First-principles data

tetragonal MgCdSi2P4 in I-4 was studied in PET-MAD-S 1.6 (machine-learned potential), where its lowest zone-center optical phonon frequency (negative if imaginary) equals 93.32 1/cm.